DFT (LDA) predicts that phosphorus-site antimony (site 2 of 4) in rhombohedral Al4Ga3P4As3 in #160 (1 in 12) (remark: doubtful: it includes the strain energy of another functional's geometry) has a ΔE_sub of 0.86 eV.
LAK gives triclinic IrLi2I3Br3 in #1 (remark: doubtful: the cells may be in different spin or electronic states, so their differences needn't come from the stated change) a density of states N(E) averaged over approximately E_F ± 0.4 eV of 0.573 states/eV per atom.
DFT-HSE06 gives Mo2WPt6Cu2Ni in Amm2 an average volume per atom of 14.2 A^3/atom.
r²SCAN+rVV10 gives oxygen-site sulfur (site 2 of 6) in orthorhombic TaScMgO5 in #38 (1 in 30) (remark: doubtful: it includes the strain energy of another functional's geometry) a ΔE_sub of 4.74 eV.
PET-OMAD-S (machine-learned potential) gives the cubic tellurium(001) surface in #221 (13.0 Å film) a specific surface energy of 0.13 J m⁻².
DFT-r2SCAN predicts that the tetragonal Ga3PtMg(100) surface in #107 (3.8 Å film) has a specific surface energy of 0.94 J m⁻².
DFT-r2SCAN predicts that cobalt-site copper in L21 AlCo2Nb (12.5% Cu) has a density of states N(E) averaged over approximately E_F ± 0.4 eV of 0.294 states/eV per atom, a spin polarization P close to the Fermi level of 16.88 %, a total magnetization of the cell of 7.613 μB and a largest on-site spin moment of 1.333 μB.
r²SCAN+SOC gives the (001) surface of WP4 in C2/c (10.9 Å film) a density of states N(E) averaged over approximately E_F ± 0.2 eV of 0.324 states/eV per atom.
DFT-r2SCAN gives orthorhombic AgYSrSSe2 in #63 a bulk modulus K of 54 GPa.
DFT-PBEsol predicts that Hf2Au3 in P4/nmm (remark: without LO-TO splitting) has a maximum zone-center phonon frequency (no LO-TO splitting) of 167 cm^-1.
r²SCAN+D3(BJ) predicts that a neutral vacant fluorine site (site 2 of 6) in triclinic AuSb2F12 in #2 (30-atom cell) (remark: doubtful: a label or description may not fit the structure that was computed) has a mean radial displacement of the defect's first coordination shell (positive outward) of 0.248 angstrom.
DFT-HSE06 predicts that neutral platinum on the silicon site (5-fold site) in tetragonal GaPt4Ca2Si3 in #115 (40-atom cell, from the pure elements) (remark: doubtful: it includes the strain energy of another functional's geometry) has an E_f of 1.07 eV.
DFT-r2SCAN gives zirconium-site strontium in tetragonal dizirconium silicide in #140 (1 in 16) (remark: doubtful: it includes the strain energy of another functional's geometry) a ΔE_sub of 3.42 eV.
r²SCAN+rVV10 predicts that a neutral Bi interstitial in Bi3Sb3Se2Te7 in P1 (30-atom cell) has a theoretical maximum gap around the Fermi energy of 0.364 eV and a theoretical energy separation between the highest filled and lowest empty states of 0.000 eV.
N12 predicts that barium-site calcium (site 2 of 2) in 6H-FeBaO3 (1 in 6) has a density of states N(E) averaged over approximately E_F ± 0.4 eV of 0.302 states/eV per atom, a spin polarization P close to the Fermi level of -49.34 %, a total magnetization of the cell of 19.99 μB and a largest on-site spin moment of 3.433 μB.
DFT (LDA) predicts that Pd3Au in I4/mmm has a density of states N(E) averaged over approximately E_F ± 0.2 eV of 1.672 states/eV per atom and an average v_F of 2.334 10⁵ m/s.
DFT-r2SCAN predicts that the L21 InAu2Gd(110) surface (7.3 Å film) has an E_vac − E_F of 3.69 eV.
DFT-HSE06 gives a neutral vacant titanium site (site 1 of 3) in trigonal Al2TaTi5C4 in #164 (48-atom cell) a density of states N(E) averaged over approximately E_F ± 0.4 eV of 0.277 states/eV per atom.
rev-vdW-DF2 gives the (11-20) surface of AuSb in R-3m (8.2 Å film) a density of states N(E) averaged over approximately E_F ± 0.2 eV of 0.352 states/eV per atom.
r²SCAN+rVV10 predicts that the (100) surface of Tl2HgSiSe4 in I-42m (11.9 Å film) has an E_vac − E_VBM of 5.59 eV.
DFT (LDA) predicts that the tetragonal Nb3Si2(100) surface in #127 (16.8 Å film) has a density of states N(E) averaged over approximately E_F ± 0.2 eV of 0.670 states/eV per atom.
HISS predicts that the (001) surface of NbV6Mo2 in C2/m (8.7 Å film) has a theoretical VBM–CBM gap of 0.00 eV.
MS-B86bl predicts that the orthorhombic RuMn5Nb6(001) surface in #71 (6.5 Å film) has an E_vac − E_F of 4.21 eV.
DFT-r2SCAN predicts that the orthorhombic Au3Pd4(010) surface in #71 (3.9 Å film) has a density of states N(E) averaged over approximately E_F ± 0.2 eV of 0.963 states/eV per atom.